Computed values

hydroxylated (-111) surface of monoclinic HfO2 with 2.3 terminal and 2.3 bridging OH groups per nm², surface Hf atom (bonded to 7 O; 1.5 Å below the adsorbate-free surface's top heavy atom) beside intact adsorbed O3, adsorbed at an areal density of 0.76/nm² / HSE06 ΔSCF on r2SCAN+rVV10 geometries (remark: its lab check passed, but had no case like this; its calibration, in a metal, may not carry over; less sure for a transition metal in a compound) / Hf 4f7/2 BE (vs. E_vac of the adsorbate-free surface, one-point calibration to experiment): 21.66 eV